## gaseous WCl5(NHtBu)⁻, doublet, anion of: (tert-butylamido)pentachlorotungsten
ωB97X-D3(BJ) results
max. Hirshfeld spin on any one Cl atom: 0.07
Hirshfeld α−β population summed over the NHtBu ligand: 0.01